Computed values

MnAl₄ (space group I4/m, #87), (110) facet, 13.2 Å slab; DFT (PBEsol); density of states N(E) averaged over approximately EF ± 0.2 eV 0.503 states/eV per atom; spin polarization near the Fermi level -2.49 %; max. atomic spin moment ms 1.989 μB
V₄ZnAlC₂ (space group P6̄m2, #187), (112̄0) facet, 5.8 Å slab; hybrid DFT (HSE06); density of states N(E) averaged over approximately EF ± 0.2 eV 0.421 states/eV per atom
Mg₄LaIr₂ (space group P4₂/mnm, #136), (100) facet, 8.4 Å slab; DFT (PBEsol); density of states N(E) averaged over approximately EF ± 0.2 eV 0.438 states/eV per atom
Zr3FeCu (space group C2/m), (100) surface, 7.8 Å film; DFT (PBEsol); density of states N(E) averaged over approximately EF ± 0.2 eV 1.126 states/eV per atom
Au₂Sn (space group I4/mmm, #139), (001) facet, 12.7 Å slab; DFT (PBEsol); density of states N(E) averaged over approximately EF ± 0.2 eV 0.353 states/eV per atom
Hf₅C₄N (space group Immm, #71), (010) facet, 6.9 Å slab; DFT (r2SCAN); density of states N(E) averaged over approximately EF ± 0.2 eV 0.159 states/eV per atom
Au₃AgSn₃ (space group R3̄, #148), (101̄1) facet, 12.9 Å slab; r2SCAN+SOC; density of states N(E) averaged over approximately EF ± 0.2 eV 0.425 states/eV per atom
YScGa, thin film exposing the (100) face, approximately 8 Å thick, indexed in the unit cell of the ordered structure; DFT (LDA); density of states N(E) averaged over approximately EF ± 0.2 eV 1.071 states/eV per atom
Ir₆Zn₅Ge (space group Cmmm, #65), (010) facet, 19.1 Å slab; DFT (LDA); density of states N(E) averaged over approximately EF ± 0.2 eV 0.529 states/eV per atom
Mn₅Co (space group Cmmm, #65), (100) facet, 3.5 Å slab; hybrid DFT (HSE06); density of states N(E) averaged over approximately EF ± 0.2 eV 0.300 states/eV per atom; spin polarization near the Fermi level -2.60 %; max. atomic spin moment ms 4.080 μB
WMo₂Co₂ (space group I4mm, #107), (110) facet, 4.4 Å slab; mBEEF; density of states N(E) averaged over approximately EF ± 0.2 eV 0.868 states/eV per atom; spin polarization near the Fermi level -9.51 %; max. atomic spin moment ms 1.315 μB
Rh₂NiAl₄ (space group R3̄m, #166), (101̄1) facet, 14.1 Å slab; r2SCAN+rVV10; density of states N(E) averaged over approximately EF ± 0.2 eV 0.328 states/eV per atom
Cs₂TaI₆ (space group Fm3̄m, #225); DFT (PBEsol); density of states N(E) averaged over approximately EF ± 0.2 eV 0.914 states/eV per atom; isotropic shear modulus μ (Hill approximation) 6.63 GPa; isotropic Young's modulus in the Voigt–Reuss–Hill (VRH) scheme 16.80 GPa; elastic stiffness c11 17.86 GPa; elastic stiffness c12 9.08 GPa; elastic stiffness c44 8.75 GPa
Ba₂YS₃ (space group P3̄m1, #164), (101̄0) facet, 14.4 Å slab; hybrid DFT (HSE06); density of states N(E) averaged over approximately EF ± 0.2 eV 0.226 states/eV per atom
Ru₂CoAl₃ (space group P4/mmm, #123); hybrid DFT (HSE06); density of states N(E) averaged over approximately EF ± 0.2 eV 0.366 states/eV per atom
TiCo₆Si₆ (space group P6/mmm, #191), (101̄1) facet, 10.9 Å slab; DFT (r2SCAN) (remark: doubtful); density of states N(E) averaged over approximately EF ± 0.2 eV 0.449 states/eV per atom; spin polarization near the Fermi level -8.88 %; max. atomic spin moment ms 1.582 μB